Calculated properties

La3RhSe2 (space group I4/mmm); DFT (PBEsol); elastic constant C33: 163.5 GPa; elastic constant C44: 25.16 GPa; Poisson's ratio (Hill average): 0.309; longitudinal speed of sound in a polycrystal: 4.033 km/s; transverse speed of sound in a polycrystal: 2.119 km/s; elastic Debye temperature: 235.5 K
(101) Au5Zn4Ge surface (space group P4/mmm), 12.5 Å thick film; r2SCAN meta-GGA; surface energy: 0.88 J/m2
(010) ScAsTe surface (space group Pnma), 5.8 Å thick film; DFT (PBEsol); work function: 4.43 eV
MgTi4O8 (space group F-43m), (001) surface, 4.2 Å film; DFT (PBEsol); surface energy: 0.71 J/m2
Pd12AuSn3 (space group P4/mmm), V_{Pd}[0] (site 3 of 5), 32-atom simulation cell, with respect to the elemental phases; r2SCAN+SOC (remark: doubtful: it includes the strain energy of another functional's geometry); defect formation energy: 0.97 eV
Hf2AlN (space group R-3m); TM; density of states within about 0.4 eV of the Fermi level: 0.352 states/eV per atom
MgZnS2 (space group P3m1), (11-20) surface, 5.8 Å film; mBEEF; calculated smallest direct gap: 3.663 eV
Pb3O4 (space group Pbam), Se_{O} (4-fold site), 1 out of 16; DFT (PBEsol) (remark: doubtful: it relaxed to a cell whose proportions differ from the given one's by over 8%); substitution energy: 2.25 eV
Ti3Mo2Al (space group P4/mmm); EAM (force field) (remark: doubtful: it relaxed to a cell whose proportions differ from the given one's by over 8%; without LO-TO splitting); top optical phonon: 269 cm-1
MoCr4Ir (space group F-43m), V_{Mo}[0], 24-atom simulation cell, with respect to the elemental phases; PET-OMat-S (machine-learned potential); defect formation energy: 3.13 eV
Ca2AgZn4Ge3 (space group P-4m2), neutral Ge vacancy (5-fold site), 30-atom cell, from the pure elements; HSE06 hybrid DFT (remark: doubtful: it includes the strain energy of another functional's geometry); defect formation energy: 1.28 eV
VSn2, (0001)-oriented film, approximately 7 Å thick, with Al on the outermost Sn sites; DFT (PBEsol) (remark: doubtful); net moment: 0.47 μB/atom
In3GaAs4 (space group Pm), V_{In}[0] (site 1 of 3), periodic cell with 32 atoms; r2SCAN meta-GGA; mean outward shift of the defect site's first shell of neighbours: -0.274 Å; largest shift of a host atom: 0.450 Å
Hf2TaSe6 (space group C2/m), sheet, 2 layers; DFT-LDA (remark: doubtful); work function: 5.23 eV
In4AlP2Sb3 (space group Cm), (010) surface, 8.7 Å film; EV93; ionization energy: 4.59 eV
(10-10) La6GaSb2 surface (space group P-62m), 7.4 Å thick film; r2SCAN+D3(BJ)-ATM+SOC; density of states within about 0.2 eV of the Fermi level: 1.662 states/eV per atom
SrLaAuGe (space group F-43m); DFT (PBEsol); density of states within about 0.2 eV of the Fermi level: 0.171 states/eV per atom; mean Fermi velocity: 3.742 10⁵ m/s; shear modulus (Hill average): 28.56 GPa; Young's modulus (Hill average): 73.77 GPa; elastic constant C11: 99.24 GPa; elastic constant C12: 38.78 GPa
AgPSe (space group Pnma), (100) surface, 6.1 Å film; HSE06 hybrid DFT; density of states within about 0.2 eV of the Fermi level: 0.097 states/eV per atom
BaPtSn3 (space group I4mm), V_{Pt}[0], periodic cell with 25 atoms; TM; density of states within about 0.4 eV of the Fermi level: 0.374 states/eV per atom
CeO (space group Fm-3m), (001) surface, 14.8 Å film; r2SCAN+D3(BJ); work function: 2.35 eV
Ti5TaCo6 (space group Cmmm); r2SCAN meta-GGA; net moment: 0.53 μB/atom
Ga4AlP3As2 (space group F222); r2SCAN+D3(BJ); mean electron mass: 0.31 m_e
LaAg3Al (space group I4mm), Sn_{Al}, 1 out of 5; optB86b-vdW (remark: doubtful: it includes the strain energy of another functional's geometry); substitution energy: -0.30 eV
CaWO4 (space group I41/a); SOGGA; calculated widest gap near the Fermi level: 4.248 eV; calculated gap between filled and empty levels: 4.248 eV
Ta2Si (space group I4/mcm), Pt substituting for Ta, 1 in 16; DFT (PBEsol); density of states within about 0.4 eV of the Fermi level: 0.569 states/eV per atom
Co3Pt2Ni3 (space group P-4m2), Zn_{Co} (next to 2 Co, 6 Ni and 4 Pt), 1 out of 12; DFT (PBEsol); substitution energy: -0.50 eV
TaW2MoS8 (space group Cm), P_{S} (site 1 of 8), 1 out of 32; r2SCAN meta-GGA; density of states within about 0.4 eV of the Fermi level: 0.303 states/eV per atom
ZrAuInSn (space group Pmmm); r2SCAN+SOC; density of states within about 0.4 eV of the Fermi level: 0.394 states/eV per atom
Hf2NbS3Te3 (space group P3m1), Bi substituting for Te (site 2 of 3), 1 in 12; r2SCAN+rVV10 (remark: doubtful); substitution energy: 1.45 eV
TaSi2 (space group P3112), Bi_{Ta}, 1 out of 9; DFT (PBEsol); density of states within about 0.4 eV of the Fermi level: 0.321 states/eV per atom
MnCoSb (space group Fm-3m), Ga_{Sb} (site 1 of 2), 1 out of 8; PBEsol+DMFT; largest lasting moment of a d shell in the paramagnet: 3.738 μB; largest instantaneous moment of a d shell: 3.849 μB
AgCuAl4 (space group P3m1), neutral Ag-on-Al antisite (site 4 of 4), 24-atom cell, from the pure elements; PET-OMAD-S (machine-learned potential); defect formation energy: 0.13 eV